DFT results

Formula; Theory; Remark; Reaction energy at infinite separation of the adsorbed species [eV]
decomposition of surface-bound BBB to surface-bound B2 and boron adatom on Ru(0001); RPBE//rev-vdW-DF2; not checked against measurements; 0.41